Calculated properties

crystal	space group	method	remark	energy of mixing from Cu3As and Au3As in the Pm-3m structure [meV/atom]
As₂Au₃Cu₃	Fmmm, orthorhombic	PBEsol	doubtful: the cell and its end members may not have kept one structure	-4.191